First-principles data

HfF4(-111), reaction Hf* + 4 F* + 3 Hacac(g) → Hf vacancy + HfF(acac)3(g) + 3 HF(g) at a top Hf atom (originally bonded to 6 F), 1.78 nm² cell by RPBE//r2SCAN+rVV10 (remark: r2SCAN+rVV10 missed its lab check on which materials etch) -> overall reaction energy, normalized per atom removed 2.14 eV
F-terminated m-HfO2(-111) (18.3 F nm⁻²), reaction Hf* + 4 F* + 2 NMe3(g) → Hf vacancy + HfF4(NMe3)2(g) at a top Hf atom (originally bonded to 6 F; already out on the surface, 6.3 Å from its lattice site), reconstructed surface, 1.31 nm² cell by r2SCAN+rVV10 (remark: not checked against measurements; the surface has many rebuilt forms, and lower ones may exist; the surface is metastable, as it has a lower form) -> overall reaction energy, normalized per atom removed 0.28 eV
ZrF4(-111) in the β phase, reaction Zr* + 4 F* + 2 HI(g) → Zr vacancy + ZrF2I2(g) + 2 HF(g) at a top Zr atom (originally bonded to 6 F), simulation cell with a 1.80 nm² cross-section parallel to the surface by RPBE//r2SCAN+rVV10 (remark: r2SCAN+rVV10 missed its lab check on which materials etch) -> overall reaction energy, normalized per atom removed 1.24 eV
sixfold-coordinated site on the α-AlF3 (01-12) surface, reaction Al* + 3 F* + 2 Al(CH3)3(g) → Al vacancy + 3 AlF(CH3)2(g) at a top Al atom (originally bonded to 6 F), simulation cell with a 1.92 nm² cross-section parallel to the surface by HSE06-D3(BJ)//r2SCAN+rVV10 (remark: r2SCAN+rVV10 missed its lab check on which materials etch) -> overall reaction energy, normalized per atom removed 4.76 eV
GaF3 bulk (space group R-3c), etch reaction GaF3(s) + CO(g) → GaF3(CO)(g) by RPBE//r2SCAN+rVV10 (remark: only r2SCAN+rVV10 has a lab check's verdict) -> overall reaction energy, normalized per atom removed 0.80 eV
fluorinated (110) face of rutile-phase SnO2 carrying 9.3 fluorine atoms per square nanometer, reaction Sn* + 4 F* + 4 Zn(C2H5)2(g) → Sn vacancy + Sn(C2H5)4(g) + 4 ZnF(C2H5)(g) at a top Sn atom (originally bonded to 5 O and 1 F), simulation cell with a 1.29 nm² cross-section parallel to the surface by rev-vdW-DF2//r2SCAN+rVV10 (remark: r2SCAN+rVV10 missed its lab check on which materials etch; sensitive to the slab's thickness) -> overall reaction energy, normalized per atom removed 2.76 eV